Computed values

Sr3Pd6Sn3As2P (space group Fmm2) by optB88-vdW → density of states within about 0.4 eV of the Fermi level 0.454 states/eV per atom
CdZnO2 (space group Cmmm), neutral O vacancy (next to 2 Zn), 32-atom cell, from the pure elements by LDA (remark: doubtful: it includes the strain energy of another functional's geometry) → defect formation energy 3.76 eV
EuOF (space group R-3m), (0001) surface, 6.4 Å film by HSE06 → net moment 2.00 μB/atom
Ta2NbMo5 (space group I4/mmm) by HSE12s → density of states within about 0.2 eV of the Fermi level 0.449 states/eV per atom
ScInS3 (space group Cc) by r2SCAN+D3(BJ)-ATM → calculated widest gap near the Fermi level 1.998 eV, calculated gap between filled and empty levels 1.998 eV
TiMo2Ga2 (space group P4/mbm) by HSE06 → density of states within about 0.2 eV of the Fermi level 0.206 states/eV per atom
MgLaAgSi2 (space group I-4m2), (100) surface, 4.2 Å film by TM → density of states within about 0.2 eV of the Fermi level 0.482 states/eV per atom
MnGaGe (space group P4/nmm), Si_Ga defect, sublattice concentration 1/8 by r2SCAN → density of states within about 0.4 eV of the Fermi level 0.455 states/eV per atom, spin polarisation near the Fermi level -19.80 %, net spin moment of the cell 24.51 μB, largest spin moment on one atom 3.339 μB
barium titanate (space group C2/c), (001) slab, 11.9 Å thick film by HSE06 → calculated smallest direct gap 5.348 eV; vs measured: bulk BaTiO3 (P4mm): smallest direct gap = 3.05 eV (298 K, optical absorption)
Co4InSe8 (space group I-4m2), Te_Se defect (3-fold site), sublattice concentration 1/16 by LDA → density of states within about 0.4 eV of the Fermi level 0.708 states/eV per atom
pyrochlore bismuth platinate by HSE06 → calculated widest gap near the Fermi level 2.091 eV, calculated gap between filled and empty levels 2.091 eV
Fe6Co4PdNi (space group P4mm) by PBEsol → bulk modulus 211 GPa
IrCo4Ni3 (space group P3m1) by PBEsol (remark: without LO-TO splitting) → top optical phonon 299 cm-1
La2AgCu3As4 (space group P-4m2), neutral V_La defect, supercell size: 30 atoms, reference: pure elements by HSE06 (remark: doubtful: it includes the strain energy of another functional's geometry) → defect formation energy 4.07 eV
yttrium niobate (space group P2/c) by HSE06 → shortest distance between two atoms 1.845 Å
FrGaP (space group Immm) by PBEsol → volume 32.7 Å³/atom
tin(II) iodide (space group C2/m) by rVV10 → calculated band gap 1.50 eV; vs measured: band gap = 2.4 eV
Sr2TiRuO6 (space group Fm-3m) by HSE03 → volume 11.9 Å³/atom
Sc2Zr3C4 (space group C2/m), (001) slab, 14.1 Å thick film by vdW-DF2 → density of states within about 0.2 eV of the Fermi level 0.477 states/eV per atom
L12 Pt3Sn (space group Pm-3m), Re substituting for Sn, 1 out of 8 by HSE06 (remark: doubtful: it includes the strain energy of another functional's geometry) → substitution energy 2.87 eV
ZrMnIr (space group C2/m) by HSEsol → density of states within about 0.4 eV of the Fermi level 0.636 states/eV per atom, spin polarisation near the Fermi level 0.06 %, largest spin moment on one atom 3.641 μB
SrMg3SnN4 (space group Cm), (010) surface, 5.2 Å film by WC → calculated band gap 0.00 eV
W2Pt2AgAu (space group Imma) by PET-MAD-S 1.6 (machine-learned potential) → highest zone-centre vibration of the computed cell 194.6 cm⁻¹, energy of mixing from WPtAg and WPtAu in the P4/nmm structure -5.959 meV/atom
CdHg2Te3 (space group Cmc21) by LDA → elastic Debye temperature 136.8 K